Computed values

| Crystal | Functional | Remark | Sc-C distance in the transition state (breaking bond) [Å] | Magnitude of the transition state's imaginary frequency (rigid slab) [cm-1] | Net Bader charge on the adsorbate in the transition state [e] | Zero-point correction to the forward barrier [eV] |
|---|---|---|---|---|---|---|
| reaction ScCpCl* → ScCl* + (Cp)* on Sc/Si-terminated ScSi(010) (axes c < a < b) | rev-vdW-DF2 | a much lower path may exist | 3.55 | 76 | -0.71 | -0.03 |